Computed values

According to optB88-vdW//r2SCAN+rVV10, the reaction [C4H9S]* + HfCl4 → Cl* + [C4H9S]HfCl3 at a full inhibitor layer of butanethiol (bound by BuSH → C4H9S* + ½ H2; 5.7 per nm²), less one molecule per cell, on bare (0001) face of ruthenium (1.57 nm² surface unit cell) (remark: not checked against measurements; from a constrained structure, not a true saddle; the top may be a constrained point on the way into the layer) has a transition-state energy (relative to the separated reactants) of 0.66 eV.